Computed values

| Formula | Space group | Theory | Result | expt. |
|---|---|---|---|---|
| Ti2Ta3V3O16 | P-1 | HSE06, on the structure from r²SCAN | electronic permittivity 5.42 | - |
| LiVO3 | P21/c | r²SCAN | electronic permittivity 3.63; lowest optical vibration at Γ 50 cm⁻¹; highest vibration at Γ, with the longitudinal shift 1038 cm⁻¹; mean frequency of the polar vibrations 204 cm⁻¹ | - |
| SrB2O4 | P63/mcm | r²SCAN | electronic permittivity 2.18 | - |
| Ca2Ti3O8 | C2/m | PBE0 | electronic permittivity 4.05; lowest optical vibration at Γ 88 cm⁻¹; highest vibration at Γ, with the longitudinal shift 778 cm⁻¹ | - |
| SrPa2B2O8 | R-3m | PBEsol+U, on the structure from r²SCAN+rVV10 | electronic permittivity 5.46 | - |
| Mg2TaN3 | Cmc21 | r²SCAN | electronic permittivity 4.89; lowest optical vibration at Γ 136 cm⁻¹; highest vibration at Γ, with the longitudinal shift 871 cm⁻¹; mean frequency of the polar vibrations 450 cm⁻¹ | - |
| AlRe3O12 | R3 | r²SCANh | electronic permittivity 2.48; lowest optical vibration at Γ 48 cm⁻¹; highest vibration at Γ, with the longitudinal shift 1071 cm⁻¹ | - |
| FeAl2O4 | I41/amd | PBEsol+U | electronic permittivity 3.70; lowest optical vibration 176 cm⁻¹; highest vibration at Γ, with the longitudinal shift 793 cm⁻¹; polar coupling factor 1/ε∞ − 1/ε0 0.180 | - |
| Li2ZnAl2(CN2)5 | C2221 | B3LYP | electronic permittivity 3.54; lowest optical vibration at Γ 64 cm⁻¹; highest vibration at Γ, with the longitudinal shift 2306 cm⁻¹ | - |
| Na3LiBe2F8 | P21/c | r²SCAN | electronic permittivity 1.82; lowest optical vibration 61 cm⁻¹; highest vibration at Γ, with the longitudinal shift 955 cm⁻¹; polar coupling factor 1/ε∞ − 1/ε0 0.381 | - |
| TaVO5 | Pnma | r²SCAN+U | electronic permittivity 4.38 | - |
| Sc2WO6 | P2/c | r²SCANh | electronic permittivity 4.85; lowest optical vibration at Γ 84 cm⁻¹; highest vibration at Γ, with the longitudinal shift 891 cm⁻¹ | - |
| Sr2B6O11 | P2/c | r²SCAN | electronic permittivity 2.32 | - |
| Ag7NbS6 | Pc | HSE | electronic permittivity 6.44; lowest optical vibration at Γ -12 cm⁻¹; highest vibration at Γ, with the longitudinal shift 434 cm⁻¹ | - |
| Pb4PoTe3 | Pm-3m | r²SCAN | electronic permittivity 26.23 | - |
| Na3AlF6 | R3 | r²SCAN | electronic permittivity 1.82; lowest optical vibration at Γ 102 cm⁻¹; highest vibration at Γ, with the longitudinal shift 674 cm⁻¹; mean frequency of the polar vibrations 155 cm⁻¹ | - |
| Cs7Lu3Ga4HfO16 | P-4 | r²SCANh | electronic permittivity 2.96; lowest optical vibration at Γ 10 cm⁻¹; highest vibration at Γ, with the longitudinal shift 883 cm⁻¹ | - |
| Al2V4O13 | C2/m | r²SCAN+U | electronic permittivity 5.44; lowest optical vibration at Γ 86 cm⁻¹; highest vibration at Γ, with the longitudinal shift 1055 cm⁻¹; lowest polar vibration 86 cm⁻¹; static birefringence 2.82 | - |
| HgTiO3 | R3c | r²SCAN | electronic permittivity 6.97; lowest optical vibration at Γ 65 cm⁻¹; highest vibration at Γ, with the longitudinal shift 769 cm⁻¹ | - |
| LiTaSF4 | P4/nmm | r²SCANh | electronic permittivity 2.64; lowest optical vibration at Γ 44 cm⁻¹; highest vibration at Γ, with the longitudinal shift 692 cm⁻¹ | - |
| SrTa2O6 | C2/m | HSE | electronic permittivity 3.43; lowest optical vibration at Γ 106 cm⁻¹; highest vibration at Γ, with the longitudinal shift 904 cm⁻¹ | - |
| α-Mg2C3 | - | r²SCANh | electronic permittivity 5.00; lowest optical vibration at Γ 111 cm⁻¹; highest vibration at Γ, with the longitudinal shift 1876 cm⁻¹ | - |
| Na2CuTiO4 | P-1 | HSE06, on the structure from r²SCAN | electronic permittivity 3.93 | - |
| rock-salt MgSe | Fm-3m | HSE | electronic permittivity 5.89; lowest optical vibration at Γ 180 cm⁻¹; highest vibration at Γ, with the longitudinal shift 314 cm⁻¹ | electronic permittivity = 5.95 (rock-salt) |
| La2Ga3AlN6 | P1 | r²SCAN | electronic permittivity 6.13; lowest optical vibration at Γ 93 cm⁻¹; highest vibration at Γ, with the longitudinal shift 755 cm⁻¹; mean frequency of the polar vibrations 190 cm⁻¹ | - |
| La14Ti12O45 | P312 | r²SCANh | electronic permittivity 5.23 | - |
| Ca2Zr7O16 | P1 | r²SCAN | electronic permittivity 4.56; lowest optical vibration at Γ 109 cm⁻¹; highest vibration at Γ, with the longitudinal shift 779 cm⁻¹; mean frequency of the polar vibrations 247 cm⁻¹ | - |
| Na2MgMnF6 | Pna21 | HSE06, on the structure from r²SCAN+U | electronic permittivity 1.98 | - |
| NaLiZnTe2 | P3m1 | r²SCAN | electronic permittivity 6.02; lowest optical vibration at Γ 54 cm⁻¹; highest vibration at Γ, with the longitudinal shift 357 cm⁻¹; mean frequency of the polar vibrations 121 cm⁻¹ | - |
| Li4Al2Ti5Nb4O25 | P1 | r²SCAN | electronic permittivity 4.77; lowest optical vibration 54 cm⁻¹; highest vibration at Γ, with the longitudinal shift 1015 cm⁻¹; largest principal refractive index 2.23; largest principal Born charge of Nb 9.93 e | - |
| LuZn2Hf2F15 | R3c | PBE0 | electronic permittivity 1.98; lowest optical vibration at Γ 33 cm⁻¹; highest vibration at Γ, with the longitudinal shift 658 cm⁻¹ | - |
| Ge15Si3Se28S8 | P222 | HSEsol | electronic permittivity 3.58 | - |